| Formula | Symmetry | Method | Result |
|---|---|---|---|
| La3ZnSi3 | Cmcm | r2SCAN | bulk modulus B 64 GPa |
| rhombohedral rubidium bismuth telluride RbBiTe$_{2}$ | R$\bar{3}$m | r2SCANh | atomic volume 38.9 A^3/atom |